{"compound": "Pd2O2F3", "space_group": "C2/c", "method": "r2SCAN", "Fermi-level DOS projected onto Pd 4d orbitals (per eV per Pd atom)": 0.35, "Fermi-level DOS projected onto O 2p orbitals (per eV per O atom)": 0.11, "Fermi-level DOS projected onto F 2p orbitals (per eV per F atom)": 0.083}
{"compound": "BaSrSiSe4", "space_group": "P2_1/m", "method": "r²SCAN+rVV10", "elastic stiffness constant C46 [GPa]": -4.3}
{"compound": "Sc2CoNi2", "space_group": "Immm", "method": "r2SCAN", "elastic stiffness constant C44 [GPa]": 8.2, "elastic stiffness constant C55 [GPa]": 2.2, "elastic stiffness constant C66 [GPa]": 66.3}
{"compound": "MnTc2O8", "space_group": "C2/m", "method": "r²SCAN+SOC", "MAE per unit volume [MJ/m³]": 0.094, "magnetocrystalline anisotropy energy [meV per magnetic atom]": 0.091}
{"compound": "Fe8Sn", "space_group": "I4/mmm", "method": "r2SCAN", "CIE 1976 lightness": 79, "colour parameter a*": 1, "yellowness (b*)": 3, "chroma in the CIE L*a*b* colour space": 3}
{"compound": "BaYbMgAs2", "space_group": "Cmc2_1", "method": "r²SCAN+rVV10", "average Bader volume per Ba atom [Å^3]": 29.5, "average Bader volume per Yb atom [Å^3]": 17.6, "average Bader volume per Mg atom [Å^3]": 7.0, "average Bader volume per As atom [Å^3]": 41.3}
{"compound": "Sr2ScPd3Sb4", "space_group": "P-4m2", "method": "r2SCAN", "imaginary part of the interband dielectric function at 3 eV": 11, "imaginary part of the interband dielectric function at 5 eV": 7.1}
{"compound": "dihafnium sulfide", "space_group": "P-3m1", "method": "r2SCAN", "imaginary part of the interband dielectric function at 3 eV": 14, "imaginary part of the interband dielectric function at 5 eV": 9.7}